Calculated properties

At the rev-vdW-DF2//r2SCAN+rVV10 level, adsorbed HBr on unpassivated Si(100) with a p(2×2) buckled-dimer reconstruction (coverage 0.85 per nm², reacted: split into Br (on Si) and H (on Si), 1 Br-H bond opened) (remark: the same calculation in r2SCAN+rVV10 missed its lab check) shows an E_ads for reactive adsorption from the gas phase (negative if exothermic) of -2.74 eV. According to HSE06-D3//r2SCAN+rVV10, Sn(iPr)(NMe2)3 adsorbed on α-cristobalite SiO2(101) with 4.9 single silanols per nm² (coverage 0.61 per nm², reacted: SnC9H27N3 (with H2 from the surface, on O)) (remark: the same calculation in r2SCAN+rVV10 missed its lab check; other products may be lower) has an E_ads for reactive adsorption from the gas phase (negative if exothermic) of -1.88 eV.